Simulation summary

## Lu2O3 (space group No. 206)
DFT-r2SCAN results
ΔH_f: -3.84 eV per atom
lab value: formation enthalpy = -1878 kJ/mol (C-type)

## NdCsSb4O12 (space group No. 162)
DFT-r2SCAN results
average volume per atom: 16.1 A^3/atom

## Zn2AlTaN4 (space group I-4), temperature: 500, grain: 100
DFT-r2SCAN results
c-axis lattice thermal conductivity at 500 K from the Boltzmann transport equation with r2SCAN: 24.99 W/(m·K)

## WFe4O9 (space group No. 2)
r2SCAN+U results
crystallographic density D_x: 6.11 g/cm3
energy relative to competing phases: 44 meV atom⁻¹

## CuZnSi (space group P63/mmc)
DFT-r2SCAN results
average volume per atom: 14.3 A^3/atom

## Ti2MgO5 (space group No. 9)
r2SCAN, of the electrons alone, at long wavelengths results
optical birefringence: 0.137
refractive index n: 2.245
lab value: Ti2MgO5 (Cmcm): refractive index = 2.23 (at 589 nm, greatest principal value)

## Ti2NTe2 (space group No. 139)
r2SCAN+D4 results
crystallographic density D_x: 5.43 g/cm3
energy relative to competing phases: 191 meV atom⁻¹
density of states at the Fermi energy: 0.49 per eV per atom

## HfLuN2 (space group No. 166)
DFT-r2SCAN results
line resistivity at 8 nm linewidth and 300 K (square cross-section, r2SCAN): 26.3 micro-ohm cm

## ZnBe2Ni3 (space group No. 123), spin-orbit: if heavy
phonons alone in r2SCAN, at 300 K results
r2SCAN electron-phonon resistivity at 300 K, SOC-corrected where applicable: 4.24 micro-ohm cm
electron λ_mfp (300 K, r2SCAN, any SOC correction applied): 25.4 nm

## NiCoZrScAs2 (space group No. 160)
DFT-r2SCAN results
bulk modulus B: 144 GPa

## InKP2 (space group No. 4)
r2SCAN+rVV10 results
average volume per atom: 27.9 A^3/atom

## Ge2SiO6 (space group P42/mnm)
DFT-r2SCAN results
ΔH_f: -2.16 eV per atom

## triclinic WO3
r2SCANh results
calculated band-gap energy: 2.86 eV
lab value: band gap = 2.6 eV (δ (triclinic), before transition to ε phase near -40 C)

## AlV3Zr2 (space group No. 194), (11-20)-oriented surface
DFT-r2SCAN results
surface formation energy: 1.89 J m-2

## K2Hf3O6(O2) (space group P21/m)
DFT-HSE06 results
ε_inf: 3.13
wavenumber of the lowest optical phonon at the Γ point: 67 cm⁻¹
highest phonon frequency at Γ with the non-analytical term correction: 974 cm⁻¹

## Co3Ge4Si3 (space group Im-3m)
DFT-r2SCAN results
average volume per atom: 13.6 A^3/atom

## YBi7Au4O18 (space group P1)
DD-r2SCANH with spin-orbit coupling results
DD-r²SCANH direct–fundamental gap difference E_g,dir − E_g: 0.27 eV

## ZnGeO3 ilmenite, temperature: 300, bands: hse06, carriers: electrons, doping: 19
derived from HSE06 and from r2SCAN's bands fitted to HSE06's (with spin-orbit coupling) results
calculated band gap in the presence of spin-orbit coupling: 4.42 eV

## B2AsP (space group No. 122)
HSEsol results
net magnetic moment μ: 0.00 Bohr magnetons per atom

## InAuZn2Te4 (space group No. 121)
DFT-r2SCAN results
bulk modulus B: 49 GPa

## RbMgBO3 (space group P213)
DFT-r2SCAN results
calculated band-gap energy: 5.13 eV

## Ga3Pd5Y2 (space group No. 36)
DFT-r2SCAN results
ΔH_f: -0.84 eV per atom

## SiPF7 (space group Pmn21)
BSE on r2SCAN results
P K-edge linear dichroism: 1.71 Mb
energy of the first P K-edge peak below the conduction band minimum (BSE): 7.1 eV

## zinc-blende Sn0.5Si0.5, temperature: 300
DFT-r2SCAN results
phonon thermal conductivity κ_ph in the direction where it is highest, from the Boltzmann equation with r2SCAN at 300 K: 83.07 W/(m·K)
r2SCAN-BTE orientationally averaged lattice thermal conductivity at 300 K in the isotopically pure limit: 108.39 W/(m·K)
four-phonon contribution to the total scattering rate of heat-carrying phonons at 300 K (r2SCAN): 17 %
Λ_50 at 300 K (phonon BTE, r2SCAN): 760.7 nm
lattice thermal conductivity along the a axis at 300 K from the Boltzmann transport equation with r2SCAN: 83.07 W/(m·K)
r2SCAN lattice thermal conductivity κ_L in the b direction at 300 K from the phonon Boltzmann equation: 83.07 W/(m·K)

## AuAgICl (space group No. 9)
HSEsol results
net magnetic moment μ: 0.00 Bohr magnetons per atom

## MgHfB2O6 (space group No. 148)
DFT-HSE06 results
calculated band-gap energy: 6.79 eV

## Ti5C4H (space group No. 156)
DFT-r2SCAN results
ΔH_f: -0.92 eV per atom

## SF7B (space group No. 195)
DFT-HSE06 results
calculated E_g^dir: 7.72 eV

## Ni5Ge3 (space group No. 193)
DFT-r2SCAN results
bulk modulus B: 146 GPa

## ordered Hf0.5Zr0.5Cl4 (space group No. 3)
DFT-HSE06 results
calculated E_g^dir: 4.92 eV
calculated band gap in the presence of spin-orbit coupling: 4.87 eV

## TaHgSr2O6 (space group No. 2), (-112)-oriented surface
r2SCAN+D3 results
work function: 5.52 eV

## SnTi3O8 (space group No. 12)
B3LYP results
ε_inf: 4.19
wavenumber of the lowest optical phonon at the Γ point: -62 cm⁻¹
highest phonon frequency at Γ with the non-analytical term correction: 836 cm⁻¹